Calculated properties

| Compound | Case | Theory | Remark | (+1/-1) charge transition level above the VBM of monoclinic HfO₂ [eV] | (-1/-2) charge transition level above the VBM of monoclinic HfO₂ [eV] |
|---|---|---|---|---|---|
| oxygen vacancy with an added fluorine atom near the interface of monoclinic HfO₂(001) deposited on amorphous SiO₂ | 0.5 Å inside the m-HfO₂ layer, measured from interface 2 | TASK | one site in one model; includes a wider rearrangement of the stack; the same calculation in HSE06 missed its lab check | 3.65 | 4.96 |